{"compound": "SrAg3Si2", "space_group": "P6/mmm", "method": "SevenNet-0 (machine-learned potential)", "K_0 [GPa]": 77}
{"compound": "ScAuSe2", "space_group": "P-3m1", "method": "r²SCAN", "CBM effective mass [m_0]": 0.43}